With DFT-r2SCAN, we obtain for La2Zn2BN3 (Pmmn) a formation energy from the elements of -1.0 eV per atom.
Calculations on triclinic Fe₄Ge₃O₁₂ (#1) with r2SCAN+U yield a net spin moment of 0.0 μB/atom.